Within r2SCAN, CsKAg2ZrS4 (space group #3) (under biaxial strain of +2.4% in the (010) plane) is found to have a total energy per atom referenced to zero strain of 5.127 meV/atom and an average in-plane normal stress (+ tensile, − compressive) of 1.145 GPa.
Hf2SnS2Se4 (space group #156) (uniaxial strain ε = -1% along [11-20]) was studied in rVV10, where its total energy per atom referenced to zero strain equals 0.846 meV/atom and its uniaxial normal stress (compression negative) equals -1.087 GPa.
In4AlAs4Sb (space group #160) (shear strain of +1.5% between the [1-100] and [11-20] directions) was studied in PBEsol, where its total energy per atom referenced to zero strain equals 0.572 meV/atom and its shear stress equals 0.440 GPa.
the zinc mercury oxide ZnHgO2 (space group #15) (-4.5% biaxial strain parallel to (001), zero out-of-plane strain) was studied in r2SCAN, where its total energy per atom referenced to zero strain equals 56.52 meV/atom and its average in-plane normal stress (+ tensile, − compressive) equals -17.23 GPa.
Within PBEsol, the sodium calcium lanthanum bromide NaCaLaBr6 (space group #143) (under biaxial strain of -0.75% in the (11-20) plane) is found to have a total energy per atom referenced to zero strain of 0.502 meV/atom and an average in-plane normal stress (+ tensile, − compressive) of -0.399 GPa.
Within r2SCAN, the cesium gold zinc selenide CsAuZnSe2 (space group #67) (shear strain of +3.38% between the [001] and [100] directions) is found to have a total energy per atom referenced to zero strain of 1.427 meV/atom and a shear stress of 0.462 GPa.
Within PBEsol, the lanthanum titanium oxide La4Ti3O12 (space group #148) (under biaxial strain of +2.4% in the (11-20) plane) is found to have a total energy per atom referenced to zero strain of 11.80 meV/atom and an average in-plane normal stress (+ tensile, − compressive) of 6.241 GPa.
the barium lead fluoride Ba2PbF6 (space group #71) (+1.6% biaxial strain parallel to (010), zero out-of-plane strain) was studied in r²SCAN+SOC, where its total energy per atom referenced to zero strain equals 4.327 meV/atom and its average in-plane normal stress (+ tensile, − compressive) equals 2.211 GPa.
the aluminum indium tungsten oxide AlInWO6 (space group #149) (under biaxial strain of -2% in the (10-10) plane) was studied in r2SCAN, where its total energy per atom referenced to zero strain equals 11.66 meV/atom and its average in-plane normal stress (+ tensile, − compressive) equals -9.062 GPa.
Within PBEsol, BaSrAsI (space group R3m) (+1.6% biaxial strain in the (11-20) plane, other dimensions held) is found to have a total energy per atom referenced to zero strain of 3.359 meV/atom and an average in-plane normal stress (+ tensile, − compressive) of 0.959 GPa.
Within PET-OMat-S (machine-learned potential), TiAg intermetallic (space group #51) (under biaxial strain of +1.2% in the (010) plane) is found to have a total energy per atom referenced to zero strain of 1.429 meV/atom and an average in-plane normal stress (+ tensile, − compressive) of 0.604 GPa.
Within r2SCAN, the indium gallium aluminum nitride InGaAlN3 (space group #8) (+1.6% biaxial strain parallel to (010), zero out-of-plane strain) is found to have a total energy per atom referenced to zero strain of 8.129 meV/atom and an average in-plane normal stress (+ tensile, − compressive) of 6.686 GPa.
InGaSSe (space group #8) (under biaxial strain of -0.75% in the (001) plane) was studied in rev-vdW-DF2, where its total energy per atom referenced to zero strain equals 0.514 meV/atom and its average in-plane normal stress (+ tensile, − compressive) equals -0.506 GPa.
KClF6 (space group R-3) (+2.25% uniaxial strain along [11-20], other dimensions held) was studied in PBEsol, where its total energy per atom referenced to zero strain equals 0.387 meV/atom and its uniaxial normal stress (compression negative) equals 0.401 GPa.
CsRb2KS2 (space group P-4m2) (+2.4% uniaxial strain along [100]) was studied in PBEsol, where its total energy per atom referenced to zero strain equals 1.187 meV/atom and its uniaxial normal stress (compression negative) equals 0.420 GPa.
the gold silver chloride AuAgCl6 (space group #149) (shear strain of +3.38% between the [0001] and [1-100] directions) was studied in SCAN+rVV10, where its total energy per atom referenced to zero strain equals 0.866 meV/atom and its shear stress equals 0.344 GPa.